Computed values

With hybrid DFT (HSE06), we obtain for Cd3Hg2S3Te2 (space group I-4m2, No. 119) (-1.2% uniaxial strain along [001]) a calculated minimum direct energy gap of 0.750 eV, a strain energy of 0.172 meV/atom and a σ (uniaxial, tension positive) of -0.317 GPa.
With DD-RSH-CAM, we obtain for lithium hexafluoroplatinate(IV) (space group Fm-3m, No. 225) a calculated minimum direct energy gap of 8.902 eV.